Calculated properties

crystal; space group; functional; result
rhombohedral HgZr5N4; No. 166; revTPSS; volume 14.1 A^3/atom
monoclinic FeAs3; No. 15; DFT (r2SCAN); "modulus of elasticity in shear 64 GPa; modulus of elasticity in tension 155 GPa"